Cu2ZnHfS4 (copper zinc hafnium sulfide) (space group No. 121), biaxially strained by +1.6% in the (001) plane by DFT (PBEsol) (remark: doubtful) -> average high-frequency dielectric constant 8.588, direction-averaged n(0) 2.931
Li2GeSe2Te (space group No. 44), biaxially strained by +3% in the (001) plane by DFT (PBEsol) (remark: doubtful) -> average high-frequency dielectric constant 7.090, direction-averaged n(0) 2.663
zinc-blende BeS, at p = 1.5 GPa by DFT (r2SCAN) -> average high-frequency dielectric constant 4.964, direction-averaged n(0) 2.228, birefringence n_∥ − n_⊥ relative to the optic axis 0.000
ScGa5N6 (scandium gallium nitride) (space group No. 8) by DFT (PBEsol) -> average high-frequency dielectric constant 6.252, direction-averaged n(0) 2.500
BaCu2O4 (barium copper oxide) (space group No. 88) by DFT (PBEsol) (remark: doubtful) -> average high-frequency dielectric constant 10.01, κ_l,avg (300 K) 6.360 W/(m K), κ_L (⊥ c, 300 K) 6.625 W/(m K), lattice thermal conductivity in the c direction at room temperature 5.830 W/(m K), directionally averaged lattice thermal conductivity at room temperature without isotope scattering 6.390 W/(m K), direction-averaged n(0) 3.163
Sc2Se3 (scandium selenide) (space group No. 12) by GAM (remark: doubtful) -> average high-frequency dielectric constant 9.551, direction-averaged n(0) 3.090
KSrBiI6 (potassium strontium bismuth iodide) (space group No. 149), at the lattice parameters of KCaBiI6 by DFT (PBEsol) -> average high-frequency dielectric constant 4.220, direction-averaged n(0) 2.054, birefringence n_∥ − n_⊥ relative to the optic axis -0.063
BiAsO4 (space group No. 60) by DFT (PBEsol) -> average high-frequency dielectric constant 5.381, direction-averaged n(0) 2.320; vs observed: BiAsO4 (tetrarooseveltite, scheelite type, I41/a): refractive index 2.2 (at 589 nm, mean index)
HgZnSeTe (space group No. 9) by AK13 (remark: doubtful) -> average high-frequency dielectric constant 8.256, direction-averaged n(0) 2.873
BaCaC4N4S4 (space group No. 5) by AK13 -> average high-frequency dielectric constant 2.866, direction-averaged n(0) 1.693
Na6OS2 (space group No. 164) by PBEsol+D3(BJ) -> average high-frequency dielectric constant 3.979, direction-averaged n(0) 1.995, birefringence n_∥ − n_⊥ relative to the optic axis 0.011
ScZnRhO4 (scandium zinc rhodium oxide) (space group No. 74), ε_biax = +1.5% in the (100) plane, all other strains zero by DFT (r2SCAN) (remark: doubtful) -> average high-frequency dielectric constant 5.427, direction-averaged n(0) 2.329
cubic BaZrO3 (space group No. 221), +2% [001] uniaxial strain, lateral dimensions fixed by DFT (LDA) -> average high-frequency dielectric constant 4.924, direction-averaged n(0) 2.219, birefringence n_∥ − n_⊥ relative to the optic axis -0.007; vs observed: unstrained BaZrO3 (Pm-3m): electronic permittivity 4
Cd2As3P (space group No. 5) by DFT (PBEsol) (remark: doubtful) -> average high-frequency dielectric constant 14.63, κ_l,avg (300 K) 3.273 W/(m K), directionally averaged lattice thermal conductivity at room temperature without isotope scattering 3.296 W/(m K), direction-averaged n(0) 3.825
HfSiC2 (space group No. 186) by DFT (PBEsol) (remark: doubtful) -> average high-frequency dielectric constant 12.93, direction-averaged n(0) 3.595
Na2LaSbTe4 (space group No. 10) by DFT (r2SCAN) -> average high-frequency dielectric constant 9.310, direction-averaged n(0) 3.051
Rb6OPo2 (space group No. 164) by DFT (PBEsol) (remark: doubtful) -> average high-frequency dielectric constant 4.677, direction-averaged n(0) 2.163
CaSn2Se3 (calcium tin selenide) (space group No. 71) by DFT (r2SCAN) (remark: doubtful) -> average high-frequency dielectric constant 15.80, direction-averaged n(0) 3.975
BeZn3S4 (beryllium zinc sulfide) (space group No. 160), uniaxially strained by +2.4% along [1-100] by r²SCAN+D3(BJ) -> average high-frequency dielectric constant 5.295, direction-averaged n(0) 2.301
LaAlS2 (space group Pmn21) by DFT (PBEsol) -> average high-frequency dielectric constant 13.51, direction-averaged n(0) 3.676
La6N2O2Se3S (space group Cm) by DFT (r2SCAN) -> average high-frequency dielectric constant 5.905, direction-averaged n(0) 2.430
BaHgF4 (space group P4/mmm) by AK13 -> average high-frequency dielectric constant 2.610, absorption edge at α = 10 μm⁻¹ 4.463 eV, optical reflectivity at a wavelength of 589 nm 5.619 %, RI at 589 nm 1.621, absorption index k at 589 nm 0.000, RI at 193 nm 1.219
Ta-Pt-Al compound TaPtAl (space group No. 216) by DFT (PBEsol) (remark: doubtful) -> average high-frequency dielectric constant 23.33, direction-averaged n(0) 4.830
Rb2K3AgO2Te (space group Pmm2) by r²SCAN+D4 -> average high-frequency dielectric constant 3.214, direction-averaged n(0) 1.793